Computed values

With DFT-HSE06, we obtain for half-Heusler CuMgBi [F-43m] (at 3 GPa) a calculated E_gap of 0.00 eV.